First-principles data

With DFT-r2SCAN, we obtain for tetragonal GaFe2Si (No. 123) a K0 of 235 GPa.

With DFT-r2SCAN, we obtain for trigonal MnZn35O36 (No. 156) a K0 of 149 GPa.

With r2SCANh, we obtain for Al16Si8TeSe7 (I-4) a calculated electronic band gap of 1.81 eV.

Calculations on SbTe5 (P2/m) with r2SCAN+D4 yield a mass density of 6.62 g/cc, an E_compound − E_competing phases of 75 meV/atom and a DOS at the Fermi level of 0.42 per eV per atom.

Calculations on monoclinic Ni(C2H3N)2Br2·4H2O (No. 14) with r2SCAN+rVV10 (remark: the magnetic order is undecided) yield a maximum local moment m_max of 1.69 μB, a spontaneous magnetization of 0.08 T and an E(lowest non-FM order) − E(FM) of 0.0 meV per magnetic atom.

With the study of a defect (r2SCAN+rVV10, against HSE06's band edges, with one trapped carrier's self-interaction removed), we obtain for a Bi-for-Se substitution in orthorhombic Cd4Te3Se (No. 25) a defect formation energy (DFE) with EF at the center of the band gap, under defect-favoring growth conditions of 1.03 eV.

With DFT-r2SCAN, we obtain for K4SCl2 (I41/amd) a r2SCAN-calculated ε_inf of 2.57.

Calculations on a (111) slab of tetragonal SnZn2Zr (No. 123) with RPBE (remark: on (111), O next to Zr, H to Zn and Zr) yield a RPBE energy barrier for dissociative chemisorption of H2O(g) of 0.36 eV, a RPBE energy barrier for H2O dissociation from the molecularly adsorbed state of 0.81 eV, an ETS for H2O dissociation in RPBE of 0.36 eV and an E_ads(dissociated H2O, adjacent fragments, RPBE) of -0.85 eV.

With the study of a defect (r2SCAN, against HSE06's band edges), we obtain for a Tl-for-Mg substitution in trigonal Zn4MgO5 (No. 156) a defect formation energy (DFE) with EF at the center of the band gap, under defect-favoring growth conditions of 0.31 eV.

With DFT-r2SCAN, we obtain for MoGe (P213) a shear modulus of 116 GPa and a modulus of elasticity in tension of 292 GPa.

Calculations on zinc-blende GeSi (F-43m) with QSGW with the vertex yield a vertex-corrected QSGW band gap of 1.27 eV and a vertex-corrected QSGW direct band gap of 2.53 eV. As measured, Si0.5Ge0.5 (alloy, amorphous) has an optical gap of 1.43 eV (film, hydrogenated a-Si,Ge:H, about 50 at.% Ge, magnetron sputtered, Tauc plot).

Calculations on a (001) slab of monoclinic Al3Mn2Si2 (No. 8) with DFT-r2SCAN (remark: on the first side of (001), next to Al, at a higher saddle than the lowest, with the bond at 1.20 Å) yield a transition-state energy ETS for dissociative adsorption of N2 (r²SCAN) of 0.437 eV.